Calculated properties

[GGA-PBEsol] orthorhombic tungsten dichloride dioxide (#26), uniaxial ε_[100] = -3%, ε⊥ = 0 (remark: doubtful): electron effective mass = 0.65 m_0